First-principles data

When a sheet of monoclinic Ga2SeS (Cm) (1L nanosheet) is calculated with PBEsol+D3(BJ) (remark: doubtful), the ionization potential is 5.92 eV.
When the (110) surface of Al2CO (I-42d) (9.4 Å film) is calculated with GAM, the ionization potential is 5.13 eV.
We ran DFT-LDA on the (110) facet of tetragonal BaCuBi (I4_1md) (film thickness 5.0 Å) and found that its ionization potential is 3.24 eV.
When the (110) facet of tetragonal Sr4CaTe5 (I4/mmm) (film thickness 13.1 Å) is calculated with GGA-PBEsol, the ionization potential is 4.55 eV.
When the (100) surface of GaAlBAs3 (Imm2) (7.5 Å film) is calculated with vdW-DF3-opt2, the ionization potential is 4.91 eV.
We ran DFT-LDA on the (11-20) facet of hexagonal CaHSBr (P6_3mc) (film thickness 6.5 Å) and found that its ionization potential is 6.11 eV.
When the (11-20) facet of rhombohedral Cd4HgS4Se (R3m) (film thickness 8.3 Å) is calculated with HISS+SOC, the ionization potential is 6.71 eV.
We ran r²SCAN on a neutral S vacancy (next to 1 Ti and 2 Zr) in a sheet of Zr3TiS8 (36-atom cell) and found that its ionization potential is 5.54 eV.
When the (110) surface of B2NP (Pmc21) (7.5 Å film) is calculated with GGA-PBEsol, the ionization potential is 5.19 eV.
We ran BEEF-vdW on the (11-20) facet of rhombohedral KBS2 (R-3c) (film thickness 7.8 Å) and found that its ionization potential is 4.32 eV.
We ran r²SCAN on the (11-20) surface of CsClF6 (R-3) (11.8 Å film) and found that its ionization potential is 8.07 eV.
We ran r²SCAN on the (110) facet of tetragonal ZnHfN2 (I-42d) (film thickness 5.0 Å) and found that its ionization potential is 3.88 eV.
We ran GGA-PBEsol on the (100) facet of tetragonal Fr2RbNbTe4 (I-42m) (film thickness 9.2 Å) (remark: doubtful: the cells may differ in a second way, such as a distortion that only some of them made, so their differences needn't come from the stated change) and found that its ionization potential is 4.82 eV.
We ran rVV10 on a sheet of monoclinic VOF3 (P2_1/c) (2 layers thick) and found that its ionization potential is 9.92 eV.
We ran HISS on the (11-20) facet of hexagonal PbTe (P6_3/mmc) (film thickness 11.2 Å) and found that its ionization potential is 4.70 eV. Measurements on PbTe (Fm-3m) find an ionisation energy of 5 eV (photoemission threshold).
When the (100) facet of tetragonal Cs2UO4 (I4/mmm) (film thickness 6.6 Å) is calculated with GGA-PBEsol, the ionization potential is 3.16 eV.
We ran TASK on a sheet of Mo2S2SeTe (remark: doubtful) and found that its ionization potential is 5.08 eV.
When the (110) facet of zircon-type CeSiO4 (film thickness 4.9 Å) is calculated with GGA-PBEsol, the ionization potential is 7.32 eV.
We ran GGA-PBEsol on the (001) surface of RhAsS (P213) (5.8 Å film) and found that its ionization potential is 5.01 eV.
When a sheet of rhombohedral HfSn2S3Se3 (R3) (1L nanosheet) is calculated with DFT-LDA (remark: doubtful), the ionization potential is 6.25 eV.
When the (100) surface of Cs2PbBr4 (C2/m) (18.7 Å film) is calculated with DFT-LDA, the ionization potential is 5.56 eV.
We ran MS2 on the (010) facet of orthorhombic Ga3NPAs (Imm2) (film thickness 7.4 Å) and found that its ionization potential is 4.74 eV.
We ran LDA+U on nitrogen replacing oxygen (NO) (site 3 of 3) in a sheet of NpSeO5 (10% N-doped) (remark: doubtful) and found that its ionization potential is 7.43 eV.
We ran r²SCAN on the (010) facet of orthorhombic YGe2NbO6 (Amm2) (film thickness 6.2 Å) and found that its ionization potential is 6.50 eV.
When the (001) facet of scheelite-type CsTcO4 (film thickness 13.9 Å) is calculated with SOGGA, the ionization potential is 7.25 eV.
We ran rev-vdW-DF2 on a sheet of Ag2TeCl6 (R-3) (2 layers) and found that its ionization potential is 7.00 eV.
We ran r²SCAN on the (11-20) facet of rhombohedral Ge9C (R3m) (film thickness 7.8 Å) and found that its ionization potential is 4.68 eV.
We ran HSE on the (11-20) surface of In3AlAs2Sb2 (P3m1) (6.6 Å film) and found that its ionization potential is 5.38 eV.
We ran HSE06+D3 on a sheet of 4H-AgI (1L nanosheet) and found that its ionization potential is 6.39 eV.
We ran GGA-PBEsol on the (001) surface of Rb2ZrCl2I4 (C2/m) (6.4 Å film) and found that its ionization potential is 5.86 eV.
We ran PBEsol+D3(BJ) on the (100) facet of α-cristobalite GeO2 (film thickness 12.5 Å) and found that its ionization potential is 7.80 eV.
When the (100) surface of CuCd2InS4 (I-42m) (8.5 Å film) is calculated with HSE, the ionization potential is 5.62 eV.